{"compound": "hexagonal Bi1 Cu1", "space_group": "P63/mmc", "system": "silicon replacing bismuth (SiBi), on 1 of 16 sublattice sites", "method": "PET-OMat-S (machine-learned potential)", "substitution energy E_sub [eV]": 0.41}
{"compound": "orthorhombic Cu1 Ga8 Y2", "space_group": "Cmmm", "system": "germanium replacing gallium (GeGa) (site 2 of 3), on 1 of 24 sublattice sites", "method": "DFT (PBE)", "substitution energy E_sub [eV]": 0.14}
{"compound": "Zr2AlC MAX phase", "system": "boron replacing carbon (BC), on 1 of 8 sublattice sites", "method": "r2SCAN meta-GGA", "substitution energy E_sub [eV]": 1.40}
{"compound": "SiGe", "space_group": "Pmm2", "system": "As substituting for Ge (site 3 of 4), 1 in 12", "method": "DFT-LDA", "substitution energy E_sub [eV]": 0.50}
{"compound": "HfTiC2", "space_group": "R-3m", "system": "B substituting for C, 1 in 14", "method": "AM05", "remark": "doubtful: it includes the strain energy of another functional's geometry", "substitution energy E_sub [eV]": 1.06}
{"compound": "cubic SrTiO3", "space_group": "Pm-3m", "system": "Ca substituting for Sr, 1 in 8", "method": "DFT (PBEsol)", "remark": "doubtful: the cell's symmetry or starting geometry may have kept it from a lower structure", "substitution energy E_sub [eV]": 0.38}
{"compound": "2H-TaS2", "system": "bromine replacing sulfur (BrS), on 1 of 16 sublattice sites", "method": "rev-vdW-DF2", "remark": "doubtful: it includes the strain energy of another functional's geometry", "substitution energy E_sub [eV]": -0.17}
{"compound": "SnSiS4", "space_group": "P-4m2", "system": "Br substituting for S (next to 2 Si), 1 in 16", "method": "MACE-MPA-0+D3(BJ) (machine-learned potential)", "substitution energy E_sub [eV]": 0.36}